Calculated properties

| compound | space group | functional | enthalpy of formation [eV atom⁻¹] |
|---|---|---|---|
| copper bismuth oxide (Bi2CuO4) | P4/ncc, #130 | DFT (r2SCAN) | -1.16 |